DFT results

Ba2Mn2PuN6 (R-3m) by r2SCAN -> Ba-site Vzz 9.27 ×10²¹ V/m², asymmetry parameter η of the Ba EFG tensor 0.00, Ba NQCC (absolute value) 52.9 MHz, highest ν_NQR(Ba) 26.5 MHz, Mn-site Vzz 6.49 ×10²¹ V/m², asymmetry parameter η of the Mn EFG tensor 0.00
tetragonal Ca6MgZn intermetallic (I4/mmm, tetragonal) by r2SCAN -> Mg-site Vzz -0.18 ×10²¹ V/m², asymmetry parameter η of the Mg EFG tensor 0.00, Mg NQCC (absolute value) 0.860 MHz, highest ν_NQR(Mg) 0.258 MHz, Zn-site Vzz 1.13 ×10²¹ V/m², asymmetry parameter η of the Zn EFG tensor 0.00
hexagonal Sr6CuBi2 intermetallic (P-62m, hexagonal) by r2SCAN+rVV10 -> Cu-site Vzz 4.00 ×10²¹ V/m², asymmetry parameter η of the Cu EFG tensor 0.00, Cu NQCC (absolute value) 21.3 MHz, highest ν_NQR(Cu) 10.6 MHz, Bi-site Vzz -0.69 ×10²¹ V/m², asymmetry parameter η of the Bi EFG tensor 0.00
hexagonal Zr2CSb (P63/mmc, hexagonal) by r2SCAN -> Sb-site Vzz -20.9 ×10²¹ V/m², asymmetry parameter η of the Sb EFG tensor 0.00, Sb NQCC (absolute value) 274 MHz, highest ν_NQR(Sb) 82.3 MHz
C18H15NO4 (P-1) by r2SCAN+rVV10 -> N-site Vzz -6.81 ×10²¹ V/m², asymmetry parameter η of the N EFG tensor 0.34, N NQCC (absolute value) 3.37 MHz, highest ν_NQR(N) 2.81 MHz
rhombohedral lanthanum yttrium telluride LaYTe2 (R-3m, rhombohedral) by r2SCAN+rVV10 -> Te-site Vzz 0.08 ×10²¹ V/m², asymmetry parameter η of the Te EFG tensor 0.00
tetragonal titanium vanadium nitride TiV2N (P4/nmm, tetragonal) by r2SCAN -> Ti-site Vzz -1.66 ×10²¹ V/m², asymmetry parameter η of the Ti EFG tensor 0.51, Ti NQCC (absolute value) 9.94 MHz, highest ν_NQR(Ti) 2.07 MHz, N-site Vzz -1.08 ×10²¹ V/m², asymmetry parameter η of the N EFG tensor 0.24
orthorhombic La8MgGa2 intermetallic (Immm, orthorhombic) by r2SCAN -> Mg-site Vzz 0.60 ×10²¹ V/m², asymmetry parameter η of the Mg EFG tensor 0.28, Mg NQCC (absolute value) 2.90 MHz, highest ν_NQR(Mg) 0.856 MHz, Ga-site Vzz 3.02 ×10²¹ V/m², asymmetry parameter η of the Ga EFG tensor 0.45
orthorhombic zirconium palladium carbide Zr3PdC (Cmcm, orthorhombic) by r2SCAN -> Pd-site Vzz 9.89 ×10²¹ V/m², asymmetry parameter η of the Pd EFG tensor 0.56, Pd NQCC (absolute value) 158 MHz, highest ν_NQR(Pd) 44.9 MHz, C-site Vzz 0.49 ×10²¹ V/m², asymmetry parameter η of the C EFG tensor 0.29
monoclinic Fe2Sc2Si2C (C2/m, monoclinic) by r2SCAN -> Si-site Vzz 3.27 ×10²¹ V/m², asymmetry parameter η of the Si EFG tensor 0.80, C-site Vzz -3.45 ×10²¹ V/m², asymmetry parameter η of the C EFG tensor 0.42
monoclinic iron niobium telluride FeNbTe2 (P21/c, monoclinic) by r2SCAN+rVV10 -> Fe-site Vzz 4.98 ×10²¹ V/m², asymmetry parameter η of the Fe EFG tensor 0.17, Nb-site Vzz 7.76 ×10²¹ V/m², asymmetry parameter η of the Nb EFG tensor 0.69, Nb NQCC (absolute value) 60.0 MHz, highest ν_NQR(Nb) 9.60 MHz
hexagonal Hf3Zr3MnBi2 intermetallic (P-62m, hexagonal) by r2SCAN -> Hf-site Vzz -16.5 ×10²¹ V/m², asymmetry parameter η of the Hf EFG tensor 0.86, Hf NQCC (absolute value) 1341 MHz, highest ν_NQR(Hf) 265 MHz, Zr-site Vzz -3.05 ×10²¹ V/m², asymmetry parameter η of the Zr EFG tensor 0.40